Computed values

[ωB97M-V without VV10//ωB97X-D3(BJ)] gaseous Ta(NtBu)H, name: (tert-butylimido)hydridotantalum (remark: not checked against measurements; a ground state's spin is unsure; spin-contaminated; lacks the spin-orbit correction): mean electronic polarisability at zero frequency = 19.6 Å3
[ωB97M-V without VV10//ωB97X-D3(BJ)] gaseous SiH(OH), name: hydrido(hydroxo)silicon (remark: not checked against measurements): mean electronic polarisability at zero frequency = 5.63 Å3
[ωB97M-V without VV10//ωB97X-D3(BJ)] gaseous Bi(OMe)3, name: trimethoxobismuth (remark: not checked against measurements): mean electronic polarisability at zero frequency = 13.7 Å3
[ωB97M-V without VV10//ωB97X-D3(BJ)] gaseous TaF2(NH2), name: amidodifluorotantalum (remark: not checked against measurements): mean electronic polarisability at zero frequency = 9.27 Å3
[ωB97M-V without VV10//ωB97X-D3(BJ)] gaseous Al(MeCp)Me2, name: dimethyl(methylcyclopentadienyl)aluminium (remark: not checked against measurements): mean electronic polarisability at zero frequency = 17.2 Å3
[ωB97M-V without VV10//ωB97X-D3(BJ)] gaseous SiH2(thf), name: dihydrido(tetrahydrofuran)silicon (remark: not checked against measurements): mean electronic polarisability at zero frequency = 13.5 Å3
[ωB97M-V without VV10//ωB97X-D3(BJ)] gaseous NbBr4, name: niobium tetrabromide (remark: not checked against measurements): mean electronic polarisability at zero frequency = 19.8 Å3
[ωB97M-V without VV10//ωB97X-D3(BJ)] gaseous HfCp2(OMe)2, name: bis(cyclopentadienyl)dimethoxohafnium (remark: not checked against measurements): mean electronic polarisability at zero frequency = 25.6 Å3
[ωB97M-V without VV10//ωB97X-D3(BJ)] gaseous MoMe(CO), name: carbonyl(methyl)molybdenum (remark: not checked against measurements): mean electronic polarisability at zero frequency = 12.7 Å3
[ωB97M-V without VV10//ωB97X-D3(BJ)] gaseous Cu(OAc)2, name: bis(acetato)copper (remark: not checked against measurements): mean electronic polarisability at zero frequency = 12.8 Å3
[ωB97M-V without VV10//ωB97X-D3(BJ)] gaseous Sb(NMe2), name: (dimethylamido)antimony (remark: not checked against measurements; a ground state's spin is unsure): mean electronic polarisability at zero frequency = 12.5 Å3
[ωB97M-V without VV10//ωB97X-D3(BJ)] gaseous TaF2Cl3, name: trichlorodifluorotantalum (remark: not checked against measurements): mean electronic polarisability at zero frequency = 12.6 Å3
[ωB97M-V without VV10//ωB97X-D3(BJ)] gaseous HfCl2(OEt), name: dichloro(ethoxo)hafnium (remark: not checked against measurements): mean electronic polarisability at zero frequency = 15.4 Å3
[ωB97M-V without VV10//ωB97X-D3(BJ)] gaseous SnH2Et, name: ethyldihydridotin (remark: not checked against measurements): mean electronic polarisability at zero frequency = 10.8 Å3
[ωB97M-V without VV10//ωB97X-D3(BJ)] gaseous CoCp, name: (cyclopentadienyl)cobalt (remark: not checked against measurements): mean electronic polarisability at zero frequency = 11.5 Å3
[ωB97M-V without VV10//ωB97X-D3(BJ)] gaseous SiH2BrI, name: bromoiodosilane (remark: not checked against measurements): mean electronic polarisability at zero frequency = 12.3 Å3
[ωB97M-V without VV10//ωB97X-D3(BJ)] gaseous SeS2, name: selenium disulfide (remark: not checked against measurements; spin-contaminated): mean electronic polarisability at zero frequency = 11.5 Å3
[ωB97M-V without VV10//ωB97X-D3(BJ)] gaseous RuClBr, name: bromochlororuthenium (remark: not checked against measurements): mean electronic polarisability at zero frequency = 11.2 Å3
[ωB97M-V without VV10//ωB97X-D3(BJ)] gaseous SiCl3(StBu), name: (tert-butanethiolato)trichlorosilane (remark: not checked against measurements): mean electronic polarisability at zero frequency = 20.1 Å3
[ωB97M-V without VV10//ωB97X-D3(BJ)] gaseous InF(NH2)2, name: diamidofluoroindium (remark: not checked against measurements): mean electronic polarisability at zero frequency = 7.79 Å3
[ωB97M-V without VV10//ωB97X-D3(BJ)] gaseous WCl2Br2, name: dibromodichlorotungsten (remark: not checked against measurements): mean electronic polarisability at zero frequency = 17.7 Å3
[ωB97M-V without VV10//ωB97X-D3(BJ)] gaseous Nb(SH)5, name: pentakis(sulfanyl)niobium (remark: not checked against measurements): mean electronic polarisability at zero frequency = 24.3 Å3
[ωB97M-V without VV10//ωB97X-D3(BJ)] gaseous Si(SiH3)F3, name: trifluoro(silyl)silane (remark: not checked against measurements): mean electronic polarisability at zero frequency = 7.86 Å3
[ωB97M-V without VV10//ωB97X-D3(BJ)] gaseous CF3SF5, name: trifluoromethylsulfur pentafluoride (remark: not checked against measurements): mean electronic polarisability at zero frequency = 6.80 Å3
[ωB97M-V without VV10//ωB97X-D3(BJ)] gaseous Ru(allyl)I(CO)2, name: (allyl)dicarbonyliodoruthenium (remark: not checked against measurements): mean electronic polarisability at zero frequency = 20.7 Å3
[ωB97M-V without VV10//ωB97X-D3(BJ)] gaseous GaMe2(CH2tBu), name: dimethyl(neopentyl)gallium (remark: not checked against measurements): mean electronic polarisability at zero frequency = 17.5 Å3
[ωB97M-V without VV10//ωB97X-D3(BJ)] gaseous LaCl3(NHMe2), name: trichloro(dimethylamine)lanthanum (remark: not checked against measurements): mean electronic polarisability at zero frequency = 18.1 Å3
[ωB97M-V without VV10//ωB97X-D3(BJ)] gaseous ZnEtCl, name: chloro(ethyl)zinc (remark: not checked against measurements): mean electronic polarisability at zero frequency = 9.68 Å3
[ωB97M-V without VV10//ωB97X-D3(BJ)] gaseous MoO2ClI, name: chloroiododioxomolybdenum (remark: not checked against measurements): mean electronic polarisability at zero frequency = 13.8 Å3
[ωB97M-V without VV10//ωB97X-D3(BJ)] gaseous Ta(NtBu)(NEtMe)3, name: (tert-butylimido)tris(ethylmethylamido)tantalum (TBTEMT) (remark: not checked against measurements): mean electronic polarisability at zero frequency = 36.2 Å3
[ωB97M-V without VV10//ωB97X-D3(BJ)] gaseous WO2(NEtMe)2, name: bis(ethylmethylamido)dioxotungsten (remark: not checked against measurements): mean electronic polarisability at zero frequency = 20.7 Å3
[ωB97M-V without VV10//ωB97X-D3(BJ)] gaseous MoCp2(OMe)2, name: bis(cyclopentadienyl)dimethoxomolybdenum (remark: not checked against measurements): mean electronic polarisability at zero frequency = 26.0 Å3